Simulation summary

With r²SCAN + spin-orbit coupling, we obtain for La2InGe2 (No. 127) (r2SCAN structure) a product ρλ of resistivity and mean free path (constant mean free path, along a) of 34.7 ×10⁻¹⁶ Ω m², a product ρλ of resistivity and mean free path (constant mean free path, along c) of 14.6 ×10⁻¹⁶ Ω m² and a product ρλ of resistivity and mean free path (constant mean free path, from the conductivity's mean over directions) of 23.8 ×10⁻¹⁶ Ω m².
Calculations on MgAu2Ga (No. 194) with LAK (remark: not checked against measurements) yield a product ρλ of resistivity and mean free path (constant mean free path, along a) of 11.5 ×10⁻¹⁶ Ω m², a product ρλ of resistivity and mean free path (constant mean free path, along c) of 25.9 ×10⁻¹⁶ Ω m² and a product ρλ of resistivity and mean free path (constant mean free path, averaged over directions) of 14.1 ×10⁻¹⁶ Ω m².
Calculations on Zr4Al3 (No. 191) (r2SCAN structure) with r2SCAN yield a product ρλ of resistivity and mean free path (constant mean free path, along a) of 21.8 ×10⁻¹⁶ Ω m², a product ρλ of resistivity and mean free path (constant mean free path, along c) of 12.1 ×10⁻¹⁶ Ω m² and a product ρλ of resistivity and mean free path (constant mean free path, from the conductivity's mean over directions) of 17.2 ×10⁻¹⁶ Ω m².
Calculations on Zr2InC MAX phase (No. 194) (r2SCAN structure) with r²SCAN + spin-orbit coupling yield a product ρλ of resistivity and mean free path (constant mean free path, along a) of 16.1 ×10⁻¹⁶ Ω m², a product ρλ of resistivity and mean free path (constant mean free path, along c) of 80.4 ×10⁻¹⁶ Ω m² and a product ρλ of resistivity and mean free path (constant mean free path, from the conductivity's mean over directions) of 21.9 ×10⁻¹⁶ Ω m².
With LAK, we obtain for L12 NbZn3 (remark: not checked against measurements) a product ρλ of resistivity and mean free path (constant mean free path) of 15.1 ×10⁻¹⁶ Ω m².
Calculations on Li2La2Si3 (No. 63) (r2SCAN structure, axes a < c < b) with LAK yield a product ρλ of resistivity and mean free path (constant mean free path, along a) of 71.5 ×10⁻¹⁶ Ω m², a product ρλ of resistivity and mean free path (constant mean free path, along b) of 176 ×10⁻¹⁶ Ω m², a product ρλ of resistivity and mean free path (constant mean free path, along c) of 66.7 ×10⁻¹⁶ Ω m² and a product ρλ of resistivity and mean free path (constant mean free path, from the conductivity's mean over directions) of 86.5 ×10⁻¹⁶ Ω m².
Calculations on HfAu (P4/nmm) (r2SCAN structure) with LAK yield a product ρλ of resistivity and mean free path (constant mean free path, along a) of 12.3 ×10⁻¹⁶ Ω m², a product ρλ of resistivity and mean free path (constant mean free path, along c) of 23.7 ×10⁻¹⁶ Ω m² and a product ρλ of resistivity and mean free path (constant mean free path, from the conductivity's mean over directions) of 14.7 ×10⁻¹⁶ Ω m².
Calculations on h-ZrRuP (r2SCAN structure) with PBEsol yield a product ρλ of resistivity and mean free path (constant mean free path, along a) of 32.5 ×10⁻¹⁶ Ω m², a product ρλ of resistivity and mean free path (constant mean free path, along c) of 7.53 ×10⁻¹⁶ Ω m² and a product ρλ of resistivity and mean free path (constant mean free path, from the conductivity's mean over directions) of 15.4 ×10⁻¹⁶ Ω m².